Calculated properties

[PBEsol] yttrium-substituted tetragonal ZrO2 (P42/nmc) with a cation doping level of 12.5%, a compensating vacancy concentration of 3.12% of O sites and sequential dopant filling of adjacent cation layers parallel to (010) of the ferroelectric phase, stress-free, Zr28Y4O62 cell (remark: the same calculation in r2SCAN+rVV10 missed its lab check; the polar phase is strongly distorted): energy relative to the polar Pca21 phase = -20.8 meV per formula unit